Calculated properties

Compound	Space group	System	Method	Remark	Result
Ag10Si3S11	P-1	S vacancy, site 2i at 0.28 0.16 0.61	HSE06	further charges may be stable	E(2+/0) - E_VBM 0.56 eV; E_CBM - E(2+/0) 1.45 eV
La2MgTiO6	P21/c	F on O's site, site 4e at 0.33 0.22 0.04	HSE06	further charges may be stable	E(+/0) - E_VBM 4.15 eV; E_CBM - E(+/0) 0.79 eV